| compound | case | theory | remark | result |
|---|---|---|---|---|
| gas-phase unimolecular decomposition of the Ir(O)H cation to IrH + O⁺ | - | ωB97M-V//ωB97X-D3(BJ) | not checked against measurements | fragmentation energy at 0 K 8.93 eV |
| In-Ga-Zn oxide (amorphous, 1:3:6 metal atomic ratio) | O atom (bonded to 2 In and 2 Zn; to 2 In and 1 Zn without the defect; 3.47 Å from the defect) at interstitial H (charge +1; as a hydroxyl; nearest metals Ga at 2.3 Å, Zn at 2.5 Å, In at 2.6 Å, In at 2.9 Å and Ga at 2.9 Å) | r2SCAN meta-GGA | not checked against measurements; a learned potential made the glass; without the cell's charged background, about 0.2 eV higher per unit of positive charge; with the core hole its sign may differ | O 1s XPS binding energy shift (initial-state approximation) referenced to the mean of all O sites in the defect-free film -0.01 eV; initial-state O 1s core-level binding energy shift relative to the same atom in the defect-free structure 0.33 eV |
| beta-trisilicon tetranitride | substitutional carbon impurity at the silicon site complexed with a substitutional phosphorus impurity at the silicon site, charge -3, C1 symmetry, local vibrational mode: the 3rd highest of 5 found about its light atoms, in a phonon gap | RPBE at r2SCAN's lattice | its lab check passed, but had no case like this; the defect has a further local mode, which wasn't calculated; further local modes may be missing | ν_harm 801 1/cm |
| subsurface interstitial N under the Al-terminated Al3Ta(110) surface | 1.4 N atoms/nm², most stable site up to 2.15 Å deep | rev-vdW-DF2 | - | N local vibrational mode (LVM) frequency, lowest of three, host frozen 234 1/cm; N vib. freq. (fixed host, 2nd highest of 3 modes) 368 1/cm; frozen-host frequency of the hardest of the three vibrational modes of the nitrogen atom 682 1/cm |
| antipolar orthorhombic (Pbca) Hf0.5Zr0.5O2 where Mo fills 12.5% and charge-compensating vacancies fill 6.25% of the cation sites | zero pressure, one Zr14Hf12Mo4O64 SQS | r2SCAN+rVV10 | - | cell volume per cation 32.89 Å³ |
| silicon (100) surface in the 2×1 reconstruction with one chlorine atom bonded to each dimer atom | C atom (bonded to 2 H, N and C) of intact adsorbed BuNH2, areal coverage of 0.85 per square nanometer | HSE06 ΔSCF on r2SCAN+rVV10 geometries | - | carbon 1s ionisation energy referred to the adsorbate-free surface's vacuum level after calibration against a single measured line 291.68 eV |
| one Sb atom on free-standing monolayer h-BN with a four-atom hole (one N and its three neighbours) whose 6 rim atoms each carry one H | where it lands | r2SCAN+rVV10 | - | Sb Bader charge 0.04 e; site-projected moment of Sb (Hirshfeld scheme) 2.78 μB; total magnetization 3 μB; shortest Sb-H distance 3.26 angstrom; shortest Sb-B distance 3.67 angstrom |
| amorphous HfO2 with 6.7 OH per 100 Å² of surface | reaction O-H* + Hf(NMe2)4 → O-Hf(NMe2)3* + HNMe2 (Hf(NMe2)4 = tetrakis(dimethylamido)hafnium) at a full inhibitor layer of benzenethiol (bound by PhSH + OH* → C6H5S* + H2O; 4.2 per nm²), 10 Pa gas pressure, 1.19 nm² cell | transition-state theory on r2SCAN+rVV10 | not checked against measurements; a surface atom is drawn up, over an unknown barrier; from a constrained structure, not a true saddle; one patch of a glass that a learned potential made; other bonds change too; with estimated vibrations | log10 of the site-normalised net rate (s⁻¹) at 150 °C, parallel reactions not considered -33.3; log10 of the site-normalised net rate (s⁻¹) at 250 °C, parallel reactions not considered -28.0; log10 of the site-normalised net rate (s⁻¹) at 350 °C, parallel reactions not considered -24.3 |